{"compound": "FeRhCoGa(110) slab", "space_group": "F-43m, cubic", "system": "8.2 Å thick layer", "method": "HISS", "remark": "doubtful: it includes the strain energy of another functional's geometry", "surface energy γ [J/m²]": 1.96}
{"compound": "Sr3YPt8", "space_group": "Cm", "system": "neutral Pt vacancy (site 4 of 4), 36-atom cell", "method": "OFR2", "average DOS within approximately ±0.4 eV of the Fermi level [states/eV per atom]": 0.582}